Calculated properties

| crystal | symmetry | system | theory | work function Φ [eV] |
|---|---|---|---|---|
| (001)-oriented tetragonal Ga2Al surface | P4/mmm, #123 | slab thickness = 6.1 Å | GGA-PBEsol | 4.58 |